Crystal & Space group & Case & Theory & Remark & Result \\
\hline
LuBi(BO3)2 & R-3 & (10-17) surface & DFT (r2SCAN) & perhaps lowered by a distortion & surface formation energy 0.67 J m⁻² \\
Be2BaSi2O7 & Pmn2_1 & - & hybrid DFT (HSE06) & - & theoretical band gap E_g 7.64 eV \\
RhPr2B10 & Pbam & - & DFT (r2SCAN) & 4f moments left out & total magnetic moment per atom 0.00 μ_B/atom \\
Ni6AlSi & P4/mmm & - & DFT (r2SCAN) & - & total magnetic moment per atom 0.15 μ_B/atom \\
Cs2Rb5O2Br3 & I4/mmm & - & DFT (r2SCAN) & - & modulus of rigidity (G) 6 GPa; Young's modulus 15 GPa \\
C6H4BO2Br & C2/c & - & hybrid DFT (HSE06) & - & theoretical band gap E_g 4.55 eV \\
ZrTm3 & P2_1/m & - & DFT (r2SCAN) & - & mean atomic volume 28.4 Å3/atom \\
Lu2MnSn2 & C2/m & (001) surface & DFT (r2SCAN) & - & surface formation energy 0.96 J m⁻² \\